Simulation summary

compound, method, valence-band edge of the film above that of the substrate [eV], conduction-band edge of the film above that of the substrate [eV]
Rb₂O (111) (Fm3̄m) on top of MoSe₂ (0001) (P6₃/mmc), r2SCAN+rVV10 with HSE06 band edges, 0.331, 1.68
CaSO₄ (010) (Cmcm) on top of Ag₂BaSnS₄ (001) (I222), r2SCAN+rVV10 with HSE06 band edges, -3.58, 3.32